DFT results

r²SCAN-D4//ωB97X-D3(BJ) predicts that the gas-phase reaction CH3CH2OH + cyclo[NHSiH2NHSiH2] → CH3CH2OSiH2NHSiH2NH2 (second reactant: a molecular model of a silazane ring of two Si; surface modeled: silicon nitride) (remark: not checked against measurements; a structure keeps a stray imaginary mode) has an activation enthalpy at 298 K (from separated reactants, singlet path) of 19.9 kJ/mol.